Ag2PbSbI (P3m1) / rev-vdW-DF2 / atomic volume: 30.0 Å^3/atom